{"formula": "Zn0.4375Mg0.5625S0.625Te0.375/MgSTe (37.5% Te) heterostructure on a (001) Zn0.4375Mg0.5625S0.625Te0.375 substrate", "xc": "HSE06 with spin–orbit coupling", "CBO (MgS0.625Te0.375 − Zn0.4375Mg0.5625S0.625Te0.375) [eV]": 0.219, "VBO (Zn0.4375Mg0.5625S0.625Te0.375 − MgS0.625Te0.375) [eV]": -0.0442, "computed bandgap of Zn0.4375Mg0.5625S0.625Te0.375 [eV]": 2.46, "computed bandgap of MgS0.625Te0.375 [eV]": 2.64}
{"formula": "In0.625Al0.25Ga0.125As0.0625P0.9375/In0.25Al0.625Ga0.125As0.3125P0.6875 on GaAs(110)", "xc": "HSE06 with spin–orbit coupling", "CBO (In0.25Al0.625Ga0.125As0.3125P0.6875 − In0.625Al0.25Ga0.125As0.0625P0.9375) [eV]": -0.107, "VBO (In0.625Al0.25Ga0.125As0.0625P0.9375 − In0.25Al0.625Ga0.125As0.3125P0.6875) [eV]": 0.147, "computed bandgap of In0.625Al0.25Ga0.125As0.0625P0.9375 [eV]": 2.02, "computed bandgap of In0.25Al0.625Ga0.125As0.3125P0.6875 [eV]": 2.06}
{"formula": "MgZnO (25% Mg)/Mg0.25Cd0.0625Zn0.6875O heterostructure on a (10−10) GaN substrate", "xc": "HSE06 with spin–orbit coupling", "CBO (Mg0.25Cd0.0625Zn0.6875O − Mg0.25Zn0.75O) [eV]": -0.145, "computed bandgap of Mg0.25Zn0.75O [eV]": 3.03, "computed bandgap of Mg0.25Cd0.0625Zn0.6875O [eV]": 2.87}
{"formula": "GaAsSb (50% Sb)/InAlAs (93.75% In) heterostructure on a (001) InAs substrate", "xc": "HSE06 with spin–orbit coupling", "CBO (In0.9375Al0.0625As − GaAs0.5Sb0.5) [eV]": -0.371, "VBO (GaAs0.5Sb0.5 − In0.9375Al0.0625As) [eV]": 0.466, "computed bandgap of GaAs0.5Sb0.5 [eV]": 0.299, "computed bandgap of In0.9375Al0.0625As [eV]": 0.394}
{"formula": "ZnSe/ZnS0.125Se0.5Te0.375 heterostructure on a (110) ZnSe substrate", "xc": "HSE06 with spin–orbit coupling", "CBO (ZnS0.125Se0.5Te0.375 − ZnSe) [eV]": 0.267, "VBO (ZnSe − ZnS0.125Se0.5Te0.375) [eV]": -0.610, "computed bandgap of ZnSe [eV]": 2.32, "computed bandgap of ZnS0.125Se0.5Te0.375 [eV]": 1.98}
{"formula": "GeSn (12.5% Sn)/Si0.0625Ge0.84375Sn0.09375 heterostructure on a (001) Ge substrate", "xc": "HSE06 with spin–orbit coupling", "CBO (Si0.0625Ge0.84375Sn0.09375 − Ge0.875Sn0.125) [eV]": 0.0558, "VBO (Ge0.875Sn0.125 − Si0.0625Ge0.84375Sn0.09375) [eV]": 0.104, "computed bandgap of Si0.0625Ge0.84375Sn0.09375 [eV]": 0.543}
{"formula": "MgTe/CdTe heterostructure on a (001) MgTe substrate", "xc": "HSE06 with spin–orbit coupling", "CBO (CdTe − MgTe) [eV]": -1.01, "VBO (MgTe − CdTe) [eV]": -0.731, "computed bandgap of MgTe [eV]": 3.00, "computed bandgap of CdTe [eV]": 1.26}
{"formula": "AgNbO3/BaZr0.5Ti0.5O3 on PbHf0.75Ge0.25O3(001)", "xc": "a dielectric-dependent hybrid with spin–orbit coupling", "remark": "this method failed a lab check: barrier for electrons", "CBO (BaZr0.5Ti0.5O3 − AgNbO3) [eV]": 0.963}
{"formula": "β-(Al0.625Ga0.375)2O3/β-(Al0.125Ga0.875)2O3 heterostructure on a (−201) β-(Al0.125Ga0.875)2O3 substrate", "xc": "a dielectric-dependent hybrid with spin–orbit coupling", "CBO (β-(Al0.125Ga0.875)2O3 − β-(Al0.625Ga0.375)2O3) [eV]": -0.874, "computed bandgap of β-(Al0.625Ga0.375)2O3 [eV]": 6.44, "computed bandgap of β-(Al0.125Ga0.875)2O3 [eV]": 5.31}
{"formula": "InP/Hg0.5Zn0.1875Mg0.3125S0.1875Se0.8125 heterostructure on a (110) InP substrate", "xc": "HSE06 with spin–orbit coupling", "remark": "this method failed a lab check: barrier for electrons", "CBO (Hg0.5Zn0.1875Mg0.3125S0.1875Se0.8125 − InP) [eV]": -0.489}
{"formula": "In0.125Al0.8125Ga0.0625Sb/In0.25Ga0.75As0.5625Sb0.4375 heterostructure on a (001) InAs substrate", "xc": "HSE06 with spin–orbit coupling", "CBO (In0.25Ga0.75As0.5625Sb0.4375 − In0.125Al0.8125Ga0.0625Sb) [eV]": -0.976, "VBO (In0.125Al0.8125Ga0.0625Sb − In0.25Ga0.75As0.5625Sb0.4375) [eV]": -0.0702, "computed bandgap of In0.125Al0.8125Ga0.0625Sb [eV]": 1.28, "computed bandgap of In0.25Ga0.75As0.5625Sb0.4375 [eV]": 0.236}
{"formula": "β-Al0.5In0.5GaO3/β-Al0.25Ga1.75O3 on β-Al0.25Ga1.75O3(010)", "xc": "a dielectric-dependent hybrid with spin–orbit coupling", "CBO (β-Al0.25Ga1.75O3 − β-Al0.5In0.5GaO3) [eV]": 0.392, "computed bandgap of β-Al0.5In0.5GaO3 [eV]": 4.69, "computed bandgap of β-Al0.25Ga1.75O3 [eV]": 5.31}
{"formula": "AlGaAs (31.25% Al)/Al0.75Ga0.25As0.8125P0.1875 heterostructure on a (001) GaAs substrate", "xc": "HSE06 with spin–orbit coupling", "CBO (Al0.75Ga0.25As0.8125P0.1875 − Al0.3125Ga0.6875As) [eV]": -0.104, "VBO (Al0.3125Ga0.6875As − Al0.75Ga0.25As0.8125P0.1875) [eV]": 0.327, "computed bandgap of Al0.3125Ga0.6875As [eV]": 1.72, "computed bandgap of Al0.75Ga0.25As0.8125P0.1875 [eV]": 1.94}
{"formula": "CdSTe (25% Te)/In0.5Al0.1875Ga0.3125As heterostructure on a (110) Cd0.25Mg0.75Se substrate", "xc": "HSE06 with spin–orbit coupling", "remark": "this method failed a lab check: barrier for electrons", "CBO (In0.5Al0.1875Ga0.3125As − CdS0.75Te0.25) [eV]": -0.0550}
{"formula": "In0.25Al0.1875Ga0.5625As/Al0.25Ga0.75As0.75Sb0.25 on GaAs(001)", "xc": "HSE06 with spin–orbit coupling", "CBO (Al0.25Ga0.75As0.75Sb0.25 − In0.25Al0.1875Ga0.5625As) [eV]": 0.279, "VBO (In0.25Al0.1875Ga0.5625As − Al0.25Ga0.75As0.75Sb0.25) [eV]": -0.277, "computed bandgap of In0.25Al0.1875Ga0.5625As [eV]": 1.26, "computed bandgap of Al0.25Ga0.75As0.75Sb0.25 [eV]": 1.27}
{"formula": "In0.0625Al0.6875Ga0.25Sb/GaSb on InAs(001)", "xc": "HSE06 with spin–orbit coupling", "CBO (GaSb − In0.0625Al0.6875Ga0.25Sb) [eV]": -0.375, "VBO (In0.0625Al0.6875Ga0.25Sb − GaSb) [eV]": -0.280, "computed bandgap of In0.0625Al0.6875Ga0.25Sb [eV]": 1.26, "computed bandgap of GaSb [eV]": 0.610}